Simulation summary

Compound & System & Method & Lowest Wiberg bond order from In to F & Highest Wiberg bond order from In to F & Wiberg bond order from In to hydroxide & Lowest Wiberg bond order from In to water & Highest Wiberg bond order from In to water \\
\hline
[InF$_3$(OH)(H$_2$O)$_2$]⁻ anion in water & singlet octahedral complex & ωB97M-V/SMD//B3LYP-D4 with no outer waters & 0.40 & 0.41 & 0.53 & 0.22 & 0.23 \\